DFT results

Crystal; Space group; Case; lab value; Method; Remark; Smallest direct quasiparticle gap from G0W0 on top of r2SCAN [eV]; ΔEg (direct minus fundamental, G0W0 from r²SCAN) [eV]
Cs₂Cu₂GeTe₄; Ibam; start: r²SCAN; -; G0W0@r2SCAN; -; 1.20; 0.11
CdGa₄ON₄; R3m; start: r²SCAN; -; G0W0@r2SCAN; -; 1.80; 0.00
Mg₄Al₂Te₇; C2; start: r²SCAN; -; G0W0@r2SCAN; -; 3.59; 0.00
zinc-blende GaP; F-43m; start: r²SCAN; smallest direct gap = 2.9 eV (0 K); G0W0@r2SCAN; -; 2.92; 0.50
LiHoSe₂; R3̄m; start: r²SCAN; -; G0W0@r2SCAN; 4f levels left out; 4.28; 1.25
NaZnAsS4; I-4; start: r²SCAN; -; G0W0@r2SCAN; -; 4.09; 0.20
alpha-B₆O; -; start: r²SCAN; -; G0W0@r2SCAN; -; 3.20; 0.00
ordered Cd₀.₅Zn₀.₅Te; I4̄2d; start: r²SCAN; -; G0W0@r2SCAN; -; 2.08; 0.00
GaN; P6₃mc; -; GaN (2H, P63mc): band gap = 3.39 eV (direct); G0W0@r2SCAN; -; 2.42; 0.21
KYCd₂Te₄; P3̄m1; start: r²SCAN; -; G0W0@r2SCAN; -; 2.37; 0.00
BaAu2O4; I41/a; start: r²SCAN; -; G0W0@r2SCAN; -; 3.18; 0.03
spinel Mg₂GeO₄; -; -; Mg2GeO4 (spinel, Fd-3m): optical gap = 5.1 eV (film, spectroscopic ellipsometry); G0W0@r2SCAN; -; 6.57; 0.00
LaNiSbO₆; P312; start: r²SCAN; -; G0W0@r2SCAN; -; 2.91; 0.00